Simulation summary

| Compound | Space group | Theory | Result |
|---|---|---|---|
| Li4Tm3YS8 | R-3m, rhombohedral | r2SCAN meta-GGA | ab-plane effective electron mass 0.48 m₀; electron mass parallel to the c-axis 0.61 m₀ |
| Sr3Mg3Al8 | Immm, orthorhombic | r2SCAN meta-GGA | reflectance at a wavelength of 450 nm 66 %; reflectance at a wavelength of 550 nm 62 %; reflectance at a wavelength of 633 nm 61 %; reflectance at a wavelength of 650 nm 60 % |